First-principles data

Task: estimate the r²SCAN result for Sc4Se3STe2 (space group C2) (+1% (010) biaxial strain).
Answer: lowest optical phonon at the zone centre (negative if imaginary) 32.82 cm⁻¹, mean electronic relative permittivity 9.258 and long-wavelength refractive index (mean over directions) 3.043

Task: estimate the PBEsol result for Sr2CaPbS4 (space group P2/m).
Answer: theoretical smallest direct gap 2.423 eV

Q: What does PET-OMat-S (machine-learned potential) give for Pt2ZnGa2 (space group P-3m1) (remark: without LO-TO splitting)?
A: The highest zone-center phonon is 207 cm⁻¹.

Task: estimate the HSE06 result for B3AlP3As (space group Pmm2).
Answer: theoretical band gap 0.67 eV

Task: estimate the HISS+SOC result for Na3Sc2AlSb3H3 (space group R3) (remark: doubtful).
Answer: electron effective mass 1.14 electron masses

Task: estimate the r²SCAN result for Nb3TiMo4 (space group P4/mmm).
Answer: volume 16.4 Å³ per atom

Task: estimate the MGGAC result for Sc2CaSnO6 (space group R3).
Answer: theoretical band gap 4.65 eV

Q: What does PBEsol give for Cd5ZnTe4Se2 (space group Cm)?
A: The shear modulus (Hill average) is 15.23 GPa, the Young's modulus (Hill average) is 41.09 GPa, the highest zone-centre vibration of the computed cell is 196.1 cm⁻¹, the Poisson's ratio (Hill average) is 0.349, the longitudinal speed of sound in a polycrystal is 3.370 km/s and the transverse speed of sound in a polycrystal is 1.622 km/s.

Task: estimate the LDA result for Ge2Bi2S5 (space group P-3m1).
Answer: lowest optical phonon at the zone centre (negative if imaginary) -63.28 cm⁻¹

Q: What does r²SCAN give for TaNiCo (space group P63/mmc)?
A: The elastic constant C33 is 434.8 GPa, the elastic constant C44 is 36.41 GPa, the Poisson's ratio (Hill average) is 0.392, the longitudinal speed of sound in a polycrystal is 4.948 km/s, the transverse speed of sound in a polycrystal is 2.086 km/s and the elastic Debye temperature is 301.1 K.

Q: What does PBEsol give for CaYPd4Mg2 (space group P-6m2)?
A: The phonon-limited resistivity at 300 K is 11.6 μΩ cm.

Task: estimate the GAM result for chalcopyrite CdGeAs2 (space group I-42d) (-1.5% uniaxial strain along [110]).
Answer: energy relative to the unstrained cell 1.452 meV/atom and uniaxial stress, positive in tension -1.042 GPa